interstitially incorporated Cu in amorphous Ru70Ta30, relaxed from the largest voids, site-averaged by DFT (r2SCAN) (remark: a learned potential made the glass) => net Bader charge on Cu in the relaxed resting position -0.32 e, volume assigned to copper at rest by Bader partitioning of the charge density 12.2 Å^3, magnetic moment on Cu at its relaxed site 0.0 Bohr magnetons, distance from Cu to its nearest neighbor at rest 2.47 Å
extra Cu atom in ordinary-density amorphous SiO2 built by bond switching, net charge -1, mean of per-cell minimum-energy sites by DFT (r2SCAN) (remark: the glass is a bond-switching model) => Bader partial charge of copper 0.07 e, total spin magnetic moment 0 Bohr magnetons
Cu_Zr substitutional defect in amorphous Cu50Zr50, site-averaged by DFT (r2SCAN) (remark: a learned potential made the glass) => Bader partial charge of copper -0.47 e, volume enclosed by the zero-flux surfaces around Cu 16.5 Å^3, μ(Cu) 0.0 Bohr magnetons, nearest-neighbor distance of Cu 2.58 Å
interstitially incorporated Cu in amorphous MgSiO3, net charge +2, mean of per-cell minimum-energy sites by DFT (r2SCAN) (remark: a learned potential made the glass) => Bader partial charge of copper 1.17 e, total spin magnetic moment 1 Bohr magnetons
bare Cu(100) surface, surface Cu atom (bonded to 8 Cu, and to 2 O of the adsorbate; 0.1 Å above the adsorbate-free surface's top heavy atom; one of 2 alike) beside reacted O3 (split into O (on Cu) and O2 (on Cu)), surface coverage 0.99 nm⁻² by r²SCAN on r²SCAN+rVV10 geometries (remark: other products may be lower) => ground-state Bader charge of Cu 0.42 e, QTAIM charge of Cu in the presence of the core hole, including the hole's charge 0.89 e
NbC [Fm-3m], interstitial Cu by DFT (r2SCAN) => partial charge on copper from Bader analysis 0.21 e, Cu magnetic moment 0.0 Bohr magnetons, relaxation volume 15.4 Å^3, shortest Cu-C interatomic distance 1.97 Å, shortest Cu-Nb interatomic distance 2.29 Å
Cu on Ni's site in amorphous Zr61Ni39, mean over sites by DFT (r2SCAN) (remark: a learned potential made the glass) => Bader partial charge of copper -1.08 e, volume enclosed by the zero-flux surfaces around Cu 18.0 Å^3, μ(Cu) 0.0 Bohr magnetons, nearest-neighbor distance of Cu 2.50 Å
single Cu atom on freestanding 1H-MoTe2 monolayer with an Te divacancy formed by removing the top and bottom Te atoms of one column, at its adsorption site by r²SCAN+rVV10 => Bader partial charge of copper 0.02 e, μ_Cu (Hirshfeld) 0.05 Bohr magnetons, total spin magnetic moment 1 Bohr magnetons, nearest-neighbor Cu–Mo distance 2.58 Å
interstitially incorporated Cu in amorphous HfSiO4, net charge -1, mean of per-cell minimum-energy sites by DFT (r2SCAN) (remark: a learned potential made the glass) => Bader partial charge of copper 0.04 e, total spin magnetic moment 0 Bohr magnetons
W2N [I4_1/amd], Cu diffusing interstitially by DFT (r2SCAN) => Bader charge on Cu at the saddle point -0.57 e, local magnetic moment on Cu in the transition state 0.0 Bohr magnetons, relaxation volume at the saddle point 21.0 Å^3, d_min(Cu-W) at the TS 2.10 Å, d_min(Cu-N) at the TS 2.55 Å
NiSi [Pnma], vacancy-mediated migration of Cu, Si-site species + V_Si pair, cell setting with b < a < c by DFT (r2SCAN) => Bader charge on Cu in the most stable configuration 0.07 e, Cu magnetic moment in the lowest-energy configuration 0.0 Bohr magnetons, ground-state relaxation volume -6.6 Å^3, shortest Cu-Ni distance in the lowest-energy state 2.42 Å, shortest Cu-Si distance in the lowest-energy state 2.51 Å
Ti2AlC [P6_3/mmc], Cu at the C position by DFT (r2SCAN) => partial charge on copper from Bader analysis -1.34 e, Cu magnetic moment 0.0 Bohr magnetons, relaxation volume 13.4 Å^3, shortest Cu-Ti interatomic distance 2.33 Å